Simulation summary

Crystal, Space group, Case, Theory, Remark, Result
Sr2Ir2Sn, "C2/c, no. 15", -, PBEsol, without LO-TO splitting, highest zone-center phonon 200 cm-1
Pt6Ga8Si, "R-3, no. 148", "(0001) slab, 10.5 Å film", HSE06, -, theoretical band gap 0.00 eV
PdNi3Ga3Al, "R3, no. 146", "neutral nickel-on-aluminum antisite (Ni_Al), 32-atom cell", r2SCAN, -, density of states within about 0.4 eV of the Fermi level 0.477 states/eV per atom
VWAl, "P3m1, no. 156", "(11-20) slab, 4.3 Å film", PBEsol, -, work function 4.68 eV
Na2SnBr4, "Cmmm, no. 65", "indium substituting for tin (In_Sn), 1 in 4", r2SCAN+rVV10, -, substitution energy 0.20 eV
Zr2AgAl, "I4/mmm, no. 139", "(100) slab, 4.3 Å film", EAM (force field), -, surface energy 1.40 J/m2
X1-lutetium oxyorthosilicate, -, "lithium substituting for silicon (Li_Si), 1 in 4", HSE06, -, lattice constant a 9.064 Å; lattice constant b 6.753 Å; lattice constant c 6.619 Å; mean distance from the doped site to its 4 nearest neighbours 1.899 Å; change in volume per atom 0.196 %
HfPTe, "Immm, no. 71", "(010) slab, 11.1 Å film", r2SCAN, -, theoretical band gap 0.00 eV